1. tetragonal RuW2Ti2 (space group I4/mmm, No. 139): RPA@r²SCAN ΔH_f -0.32 eV/atom
2. monoclinic Hg3MgSeSTe2 (space group Pm, No. 6): GGA-PBEsol lowest q = 0 optical phonon frequency ν_opt (minus sign if imaginary) 13.83 cm-1
3. FrTl2NbS4 (space group I-42m), -0.8% uniaxial strain along [110]: HSE calculated lowest direct bandgap 3.345 eV
4. tetragonal Zn2PdBaSi (space group I4mm, No. 107): rVV10 near-Fermi-level density of states (DOS, window half-width ≈ 0.2 eV) 0.469 states/eV per atom